r²SCAN+rVV10 run on PbCl2-type barium chlorobromide (Pnma) finished: electron density of states mass = 0.62 m_e, effective density of conduction states at 300 K = 1.2e+19 per cm³, distance to the next conduction band = 0.57 eV, hole mass = 1.9 m_e, hole density of states mass = 2.0 m_e, effective density of valence states at 300 K = 6.8e+19 per cm³
r²SCAN+rVV10 run on rubidium lithium neptunium bromide RbLiNpBr₅ (C2/c) finished: electron density of states mass = 22 m_e, effective density of conduction states at 300 K = 2.5e+21 per cm³, distance to the next conduction band of its spin = 0.06 eV, hole mass = 15 m_e, hole density of states mass = 13 m_e, effective density of valence states at 300 K = 1.2e+21 per cm³